* fluorinated MgO(111), with 13.1 bridging F per nm², recoil ejection of MgF from the surface, kick along the outward normal to the group MgF as a whole with ligands that it shared with its neighbours, which has 3 Mg-O, 2 Mg-F and 2 F-Mg bonds to the surface and whose Mg lies 0.96 Å below the highest atom, 0.91 nm² cell at 0 K: r2SCAN molecular dynamics (remark: not checked against measurements) estimated kinetic energy of outward center-of-mass motion of escaped MgF for a recoil of 14.01 eV 0.20 eV, estimated kinetic energy of outward center-of-mass motion of escaped MgF for a recoil of 15.72 eV 2.62 eV